Simulation summary

| formula | space group | case | functional | remark | E_surf [J/m²] |
|---|---|---|---|---|---|
| InGaP2 | #156 | (11-20) surface, 8.0 Å thick film | PBE+D3(BJ) | doubtful: it includes the strain energy of another functional's geometry | 0.8 |
| AlBN2 | Pmc21 | (010) surface, 5.0 Å film | DFT-PBEsol | doubtful: it includes the strain energy of another functional's geometry | 1.8 |
| CaPd2As2 | #139 | (100) surface, 4.3 Å thick film | DFT-PBEsol | - | 0.8 |
| WVN2 | P-3m1 | (10-10) surface, 9.7 Å film | WC | doubtful: it includes the strain energy of another functional's geometry | 2.5 |
| Ba4Sr | #87 | (100) surface, 10.8 Å thick film | DFT-PBE | - | 0.6 |
| PtPdGe2 | #26 | (010) surface, 6.1 Å thick film | PET-OMat-S (machine-learned potential) | - | 1.3 |
| TiNbSi4 | #11 | (010) surface, 5.4 Å thick film | SevenNet-0 (machine-learned potential) | - | 1.5 |
| Ga2CS | #160 | (11-20) surface, 5.3 Å thick film | PET-MAD-S 1.6 (machine-learned potential) | - | 1.2 |
| IrCoSi2 | P21 | (001) surface, 13.9 Å film | MACE-MPA-0 (machine-learned potential) | - | 1.7 |
| TlAlPAs | #156 | (11-20) surface, 4.1 Å thick film | optB86b-vdW | doubtful: it includes the strain energy of another functional's geometry | 0.5 |
| Mg4ZnO5 | #71 | (001) surface, 14.9 Å thick film | DFT-PBEsol | - | 2.3 |
| rock-salt PbTe | #225 | (110) surface, 4.6 Å thick film | PET-OMat-S (machine-learned potential) | - | 0.2 |
| Co3Si2 | P-6m2 | (11-20) surface, 7.5 Å film | DFT (LDA) | doubtful: it includes the strain energy of another functional's geometry | 2.3 |
| CdHgZnS3 | #156 | (11-20) surface, 4.0 Å thick film | DFT-PBEsol | - | 0.3 |
| Ru3Sb | #221 | (111) surface, 9.0 Å thick film | RPBE | doubtful: it includes the strain energy of another functional's geometry | 0.9 |
| Al2PAs | R3m | (11-20) surface, 15.8 Å film | MACE-MPA-0 (machine-learned potential) | - | 0.7 |